Simulation summary

Q: What does hybrid DFT (HSE06) give for V_N near the Si3N4/Si(111) interface (4.5 Å from interface 1 in a-Si3N4, coordinated by 3 Si) (remark: one site in one model; shallow levels aren't counted)?
A: The q(EF = E_VBM), Si is 1 e and the defect charge state with the Fermi level at the Si conduction band edge is -1 e.